Simulation summary

Q: What does PBE give for trigonal AlInPSb in P3m1 (using the GaAlPSb cell parameters)?
A: The DOS near E_F (about ±0.2 eV) is 0.119 states/eV per atom.

Task: estimate the WC result for rhombohedral Ga3Al2As3Bi2 in R3m (using the Ga3Al2Sb3Bi2 cell parameters).
Answer: DOS near E_F (about ±0.2 eV) 0.106 states/eV per atom

Q: What does PBEsol give for tetragonal W3Nb2 in I4/mmm?
A: The DOS near E_F (about ±0.2 eV) is 0.509 states/eV per atom.

Q: What does LDA give for Cu3Sn in P63/mmc (at 3 GPa) (remark: doubtful: the k-mesh, or the interpolation on it, may be too coarse)?
A: The DOS near E_F (about ±0.2 eV) is 0.291 states/eV per atom.

Task: estimate the PBEsol result for cubic Mn2Zr in Fd-3m (using the ZrV2 cell parameters).
Answer: DOS near E_F (about ±0.2 eV) 1.191 states/eV per atom, degree of spin polarisation around E_F 50.11 % and highest spin moment of any atom 1.228 Bohr magnetons

Task: estimate the WC result for hexagonal chromium arsenide in P6_3/mmc.
Answer: DOS near E_F (about ±0.2 eV) 0.591 states/eV per atom, mean carrier speed at the Fermi energy 4.343 10⁵ m/s, degree of spin polarisation around E_F 30.57 % and highest spin moment of any atom 2.417 Bohr magnetons
Measurements on CrAs (MnP type, Pnma) find an ordered moment of 1.67 μB (for Cr, double-helix order).

Task: estimate the PBEsol result for Mg2PdAl in F-43m.
Answer: DOS near E_F (about ±0.2 eV) 0.250 states/eV per atom, mean carrier speed at the Fermi energy 10.38 10⁵ m/s, polycrystalline shear modulus in the Voigt-Reuss-Hill approximation 28.28 GPa, Hill Young's modulus E_H 76.58 GPa, elastic modulus C11 96.73 GPa and elastic modulus C12 82.98 GPa

Q: What does PBE give for rhombohedral In3Al2As4Bi in R3m?
A: The DOS near E_F (about ±0.2 eV) is 0.095 states/eV per atom.

Task: estimate the PBE+D3 result for antiperovskite AlLa3N (at 1 GPa).
Answer: DOS near E_F (about ±0.2 eV) 0.529 states/eV per atom

Q: What does PBEsol give for rhombohedral Al2CuIrSc4 in R-3m (+0.5% biaxial strain parallel to (0001))?
A: The DOS near E_F (about ±0.2 eV) is 0.611 states/eV per atom.

Q: What does PBEsol give for monoclinic Ni4Co2FeMn in C2/m?
A: The DOS near E_F (about ±0.2 eV) is 1.058 states/eV per atom, the degree of spin polarisation around E_F is -14.30 % and the highest spin moment of any atom is 2.763 Bohr magnetons.

Q: What does PBEsol give for CrZrCN in P4/mmm (remark: not the ground state)?
A: The DOS near E_F (about ±0.2 eV) is 0.569 states/eV per atom, the mean carrier speed at the Fermi energy is 3.403 10⁵ m/s, the degree of spin polarisation around E_F is 58.53 % and the highest spin moment of any atom is 2.292 Bohr magnetons.